DFT results

ZnBe$_3$Se$_4$ (space group P$\bar{4}$3m, No. 215) by DD-r²SCANH with spin-orbit coupling → smallest vertical gap relative to the band gap E$_g$, both from DD-r2SCANH 0.00 eV
RbLuMgF6 (space group F-43m) by DD-r²SCANH with spin-orbit coupling → smallest vertical gap relative to the band gap E$_g$, both from DD-r2SCANH 0.00 eV
TlPt$_2$O$_3$ (space group R$\bar{3}$m, No. 166) by DD-r²SCANH with spin-orbit coupling → smallest vertical gap relative to the band gap E$_g$, both from DD-r2SCANH 0.00 eV
Ag2ZrCl6 (space group P-31c) by DD-r²SCANH with spin-orbit coupling → smallest vertical gap relative to the band gap E$_g$, both from DD-r2SCANH 0.03 eV